DFT results

## Pt$_6$Ag$_2$Sn$_8$H in No. 2, without spin polarization
DFT-r2SCAN results
theoretical density: 11.43 g/cm^3
cohesive energy (E$_{coh}$): 4.37 eV atom⁻¹
density of states at the Fermi energy: 0.363 per eV per atom

## MgAg3 in I4/mmm, (112) surface
DFT-r2SCAN results
vacuum work function: 4.31 eV

## HfNiGe(101) in No. 62
RPBE results
C adsorption energy (RPBE): 1.91 eV

## ThCoC in No. 131
DFT-r2SCAN results
E$_f$: -0.31 eV atom⁻¹

## BeZrI$_6$ in No. 8
DFT-r2SCAN results
theoretical density: 4.35 g/cm^3
E$_{hull}$ (compound itself excluded from the hull): 42 meV per atom
cohesive energy (E$_{coh}$): 3.02 eV atom⁻¹

## BaCu$_6$CdIn$_6$O$_{14}$ in No. 148
DFT-HSE06 results
net magnetic moment μ: 0.00 μB per atom

## In$_3$AlP$_4$ in No. 215
DFT-r2SCAN results
E$_f$: -0.46 eV atom⁻¹

## SnWO$_4$ (stannous tungstate) in No. 198
derived from HSE06, and from the study of self-trapping (r2SCAN, with the carrier's self-interaction removed), with any spin-orbit correction results
theoretical electron polaron level relative to the valence band maximum, with any spin-orbit correction to E$_g$: 2.10 eV

## Ruddlesden-Popper barium orthoplumbate in No. 139
DFT-r2SCAN results
theoretical density: 7.29 g/cm^3
E$_{hull}$ (compound itself excluded from the hull): -23 meV per atom
cohesive energy (E$_{coh}$): 4.82 eV atom⁻¹
observed: density 7.34 g/cm³ (tetragonal)

## Hf$_{16}$AgC$_{12}$S$_8$(0001) in No. 166
DFT-r2SCAN results
surface energy σ: 0.24 J/m2

## Y3BiO3 in C2/m
DFT-r2SCAN results
E$_f$: -3.06 eV atom⁻¹

## Hf3NbC4 in R-3m
DFT-r2SCAN results
E$_f$: -0.99 eV atom⁻¹